Relaxed structures from a DFT study of Hf on Al's site next to N on O's site in LaAlO3 (R-3c)

They can include metastable forms and reference structures, such as a clean host or a free molecule. Learned potentials proposed many of the starting structures, and made any amorphous part.

A periodic cell (Al31HfLa32NO95), relaxed in r2SCAN:
160
Lattice="0 0 -13.1111 0 -12.3986 4.3704 -10.7375 6.1993 4.3704" pbc="T T T"
Al -2.68 -1.55 -10.923
O -1.257 -7.119 -9.83
O -0.166 -4.653 -9.838
La -2.677 -4.65 -9.827
O -1.283 -2.201 -9.817
La -5.365 0.006 -9.825
O -2.831 0.006 -9.848
La -0.061 -0.036 -9.806
O -6.628 2.182 -9.829
Al -0.011 -3.117 -8.736
Al -2.702 1.541 -8.731
Al -10.736 6.192 -8.735
O -1.441 -8.7 -7.663
La -0.005 -6.193 -7.654
O -4.1 -4.035 -7.676
O -6.806 0.604 -7.659
O -4.152 0.908 -7.676
O -9.469 5.223 -7.717
O -2.504 -6.223 -7.63
O -1.424 -3.775 -7.65
O -5.199 -1.576 -7.611
La -2.698 -1.57 -7.632
O -1.52 0.598 -7.606
O -7.868 3.069 -7.624
Al -0.02 -9.273 -6.582
Al -2.688 -4.661 -6.558
Al -5.378 0 -6.558
Al -8.057 4.617 -6.587
Al -0.053 -0.013 -6.519
O -3.941 -9.931 -5.463
O -5.527 -7.75 -5.475
La -2.69 -7.749 -5.47
O -0.198 -7.703 -5.513
O -3.954 -5.575 -5.49
O -9.321 -5.543 -5.458
O -6.641 -5.286 -5.456
O -8.204 -3.092 -5.482
La -5.372 -3.097 -5.472
O -2.869 -3.096 -5.479
La -0.009 -3.104 -5.452
O -6.631 -0.897 -5.452
O -9.302 -0.617 -5.479
O -3.951 -0.613 -5.451
La -8.055 1.547 -5.468
O -5.54 1.57 -5.486
O -9.334 3.734 -5.464
O -1.246 -10.209 -5.428
O -1.278 -5.262 -5.43
O -1.28 -0.937 -5.441
La -2.705 1.549 -5.45
Al -5.36 -6.203 -4.384
Al -0.005 -6.205 -4.37
Al -2.689 -1.552 -4.367
Al -8.059 -1.544 -4.381
Al -5.372 3.102 -4.363
La -5.363 -9.301 -3.282
O -2.554 -9.313 -3.256
O -4.093 -7.112 -3.289
O -6.769 -6.856 -3.297
O -1.416 -6.86 -3.278
La -2.671 -4.657 -3.287
La -8.043 -4.649 -3.347
O -5.167 -4.645 -3.318
O -6.796 -2.464 -3.289
O -1.427 -2.492 -3.285
O -9.513 -2.167 -3.345
O -4.106 -2.169 -3.289
O -7.901 -0.008 -3.261
La -5.368 0.008 -3.284
O -2.508 -0.01 -3.255
La -0.006 -0.012 -3.27
O -9.463 2.185 -3.289
O -4.097 2.154 -3.305
O -6.783 2.442 -3.277
La -0.06 -9.298 -3.244
O -10.562 -4.675 -3.248
O -10.623 4.595 -3.243
La -8.099 4.599 -3.241
Al -2.684 -7.753 -2.185
Al -5.327 -3.087 -2.215
Al -8.054 1.555 -2.187
O -8.259 -6.24 -1.241
O -6.492 -4.017 -1.163
O -9.316 -3.575 -1.18
O -3.964 -8.634 -1.091
O -6.642 -8.36 -1.059
O -1.278 -8.392 -1.078
La -5.308 -6.235 -1.118
O -2.825 -6.192 -1.11
La -0.005 -6.204 -1.09
O -1.236 -4.01 -1.068
O -3.89 -3.713 -1.111
La -8.032 -1.461 -1.113
O -5.522 -1.534 -1.095
La -2.673 -1.538 -1.099
O -0.177 -1.532 -1.128
O -3.953 0.65 -1.093
O -9.326 0.664 -1.091
O -6.643 0.913 -1.085
O -8.209 3.108 -1.109
La -5.37 3.095 -1.087
O -0.236 -10.869 -1.014
Al -0.013 -9.307 0.014
Hf -8.086 -4.658 0.021
Al -2.666 -4.65 -0.002
Al -5.363 0.014 0.005
Al -8.057 4.637 0.015
O -1.421 -9.918 1.136
O -5.157 -7.8 1.145
La -2.674 -7.754 1.103
O -6.688 -5.683 1.086
O -1.414 -5.573 1.09
N -9.573 -5.296 1.147
O -4.08 -5.301 1.084
La -5.283 -3.077 1.104
O -2.534 -3.109 1.11
La -0.004 -3.108 1.088
O -7.763 -2.994 1.143
O -9.464 -0.932 1.063
O -4.089 -0.907 1.085
O -1.414 -0.662 1.092
O -6.771 -0.581 1.119
O -10.575 1.526 1.123
La -2.685 1.54 1.093
La -8.058 1.56 1.105
O -5.189 1.56 1.092
O -6.793 3.722 1.093
O -9.468 3.978 1.102
Al -2.686 -10.845 2.193
Al -5.336 -6.225 2.204
Al -8.04 -1.515 2.206
Al -10.735 3.093 2.192
O -5.546 -4.63 3.246
O -1.274 -11.472 3.31
O -2.873 -9.286 3.269
La -0.002 -9.302 3.276
O -6.631 -7.112 3.303
O -9.346 -6.867 3.335
O -3.939 -6.81 3.307
La -8.088 -4.677 3.33
O -9.328 -2.482 3.263
O -3.96 -2.448 3.274
O -6.635 -2.134 3.335
O -8.246 0.016 3.269
O -9.309 2.485 3.299
La -8.052 4.645 3.275
Al -2.687 -7.755 4.375
Al -5.377 -3.102 4.369
Al -8.056 1.544 4.375
O -4.111 -8.381 5.462
O -7.901 -6.214 5.484
La -5.37 -6.203 5.463
O -9.465 -4.02 5.454
O -6.783 -3.758 5.465
O -10.569 -1.556 5.464
La -8.053 -1.556 5.463
O -9.482 0.916 5.458
Al -5.364 -9.3 6.554
Al -8.053 -4.652 6.553
Al -10.733 -0.002 6.552
